Computed values

hydroxylated (101) surface of α-cristobalite SiO<sub>2</sub>, 4.9 OH nm⁻², all single silanols, reaction O-SiCl3* + H2O → O-SiCl2(OH)* + HCl (co-reactant's ligand exchange; following O-H* + SiCl4 → O-SiCl3* + HCl; the grafted Si is bonded to one O of the surface), 1.63 nm² surface cell; transition-state theory on r²SCAN+rVV10 (remark: this method missed its lab check on barriers; a higher saddle may lie on the way); log10(rate/s⁻¹) per free site from the gas at 1 Torr, 100 °C: 1.7; log10(rate/s⁻¹) per free site from the gas at 1 Torr, 200 °C: 1.4; log10(rate/s⁻¹) per free site from the gas at 1 Torr, 300 °C: 1.2; log10(rate/s⁻¹) per free site from the gas at 1 Torr, 400 °C: 1.0; base-10 logarithm of the rate constant (s⁻¹) at 100 °C, with the adsorbed state as the initial state: 3.4; base-10 logarithm of the rate constant (s⁻¹) at 200 °C, with the adsorbed state as the initial state: 5.0
Ni at the Σ5 symmetric tilt GB in bcc Mo with boundary plane (310) and tilt axis [001], substitutional solute on the Mo site, 3.19 atoms nm⁻²; r2SCAN meta-GGA (remark: the solute changed the boundary's structure); minimum Ni-Mo distance: 2.43 Å; Bader charge q<sub>B</sub> of the Ni impurity: -0.70 e; change in grain boundary normal expansion with respect to the clean boundary: -0.18 Å
monoclinic ZrO<sub>2</sub> [P2<sub>1</sub>/c, no. 14], vacant O site complexed with a vacant O site, minimum-energy configuration at every charge state; r2SCAN meta-GGA (remark: not checked against measurements); lowest eigenvalue of the elastic dipole tensor in charge state 0 (positive for lattice expansion): -4.3 eV; second-largest principal component of the elastic dipole tensor for charge state 0 (positive if the defect expands the lattice): 0.4 eV; P<sub>1</sub> in the 0 charge state (elastic dipole principal values ordered P<sub>1</sub> ≥ P<sub>2</sub> ≥ P<sub>3</sub>, positive for dilatation of the crystal): 1.2 eV
gaseous SbF2Cl⁻, doublet, anion of: chlorodifluoroantimony; ωB97X-D3(BJ); harmonic wave number ν̃ of vibration 1 of 6 in order of increasing energy: 59 cm-1; harmonic wave number ν̃ of vibration 2 of 6 in order of increasing energy: 110 cm-1; harmonic wave number ν̃ of vibration 3 of 6 in order of increasing energy: 215 cm-1; harmonic wave number ν̃ of vibration 4 of 6 in order of increasing energy: 233 cm-1; harmonic wave number ν̃ of vibration 5 of 6 in order of increasing energy: 451 cm-1; harmonic wave number ν̃ of vibration 6 of 6 in order of increasing energy: 581 cm-1
wurtzite AlN [P6<sub>3</sub>mc, no. 186], Se substitutional on N, -1 charge state, excluding phonon scattering by free carriers, isotropic average; PBEsol (partly with r²SCAN force constants) + T-matrix and Boltzmann transport (remark: the same calculation in r2SCAN missed its lab check on dopants that give free carriers; the defect's scattering is probably a little low); k<sub>L</sub> (300 K, defect conc. 1e17 cm⁻³): 311 W/m-K; κ<sub>lat</sub>(300 K) at a defect concentration of 1×10¹⁸ cm⁻³: 298 W/m-K; lattice thermal conductivity at 300 K for a defect concentration of 1 × 10¹⁹ cm⁻³: 229 W/m-K; 300 K lattice thermal conductivity at a defect density of 1E20 cm-3: 103 W/m-K; κ<sub>lat</sub>(300 K) at a defect concentration of 1×10²¹ cm⁻³: 32.7 W/m-K
VI<sub>3</sub> → VI<sub>2</sub> + I (gas phase); PBE0-D3(BJ)//ωB97X-D3(BJ) (remark: not checked against measurements); BDE at 0 K: 2.11 eV
Si(100)-(2×1) with the dangling bond of each dimer atom saturated by H, band of the twist of CH2 bonded to C and Si (mixed with the rock of CH3 bonded to C; the lower in wavenumber of 2 such; one mode per cell) at the reacting site after the step Si-H* + Si(nPr)Cl3 → Si-Si(nPr)Cl2* + HCl, cell area 1.2 nm²; rev-vdW-DF2 (remark: the product may have lower forms); harm. freq.: 977 cm-1
a 5-layer stack of WSe2 in AbA BcB AbA BaB AcA stacking, sites lettered from the bottom, anions in capitals; HSE06 on r²SCAN+rVV10 geometries (remark: not checked against measurements); calculated bandgap: 1.63 eV
Pd<sub>2</sub>Zn [Pnma, no. 62]; rev-vdW-DF2; nearest-neighbour Pd-Pd distance: 2.714 Å; minimum Pd-Zn distance: 2.581 Å; nearest-neighbour Zn-Zn distance: 3.261 Å
β-Si<sub>3</sub>N<sub>4</sub>(0001) with 6.0 surface NH<sub>2</sub> and 6.0 surface NH species per square nanometre, reaction N-H* + MoCl5 → N-MoCl4* + HCl (first ligand exchange), 1.50 nm² surface cell; HSE06-D3(BJ)//r²SCAN+rVV10 (remark: not checked against measurements; other bonds change too); reaction energy after desorption of the gaseous product, relative to the separated reactants: -2.26 eV
(0001)-oriented α-Al<sub>2</sub>O<sub>3</sub> with a hydroxylated surface (15.3 bridging OH sites/nm²), band of the bend of OH bonded to two Al (the 3rd highest in wavenumber of 4 such; 2 modes per cell) at the reacting site before the step O-H* + SiMe3Cl → O-SiMe3* + HCl, cell area 1.4 nm²; DFT (PBEsol) (remark: not checked against measurements; less sure, as it couples to atoms that were held; rough, from few k-points); IR intensity per cell summed over both in-plane directions: 310 km/mol
Ru(0001)-p(2×2)-O (θ = 1/4, hcp sites), surface Ru atom (bonded to 9 Ru, and to Cl of the adsorbate; 1.2 Å below the adsorbate-free surface's top heavy atom; one of 3 alike) beside reacted SiCl4 (split into Cl2Si (on O and Ru) and 2 × Cl (on Ru)), adsorbed at a surface density of 0.99 × 10¹⁴ per cm²; r²SCAN ΔSCF on r²SCAN+rVV10 geometries (remark: its lab check passed, but had no case like this; other products may be lower); binding energy E<sub>b</sub> of the ruthenium 3d5/2 level with respect to the Fermi energy after calibration to one experimental line: 279.69 eV; ruthenium 3d5/2 core-electron binding energy shift (ΔCEBE) from the same level in the substrate: -0.31 eV; initial-state part of BE(Ru 3d5/2) − BE(substrate Ru 3d5/2): -0.22 eV; Ru 3d5/2 core-level shift from the substrate line (final-state part only): -0.09 eV